Task: estimate the PBEsol on HSE06 geometries result for Hg on Mg's site in MgO (Fm-3m) (charge +2, spin 1, about Oh symmetry, nucleus: Mg with 6 O at 2.05 to 2.16 Å, 3.05 Å from the atom with the most spin, mean of 12 alike) (remark: the isotropic part lacks core polarization).
Answer: isotropic ²⁵Mg hyperfine coupling a 0.54 MHz and axial ²⁵Mg hyperfine coupling b (A∥ = a + 2b) -0.06 MHz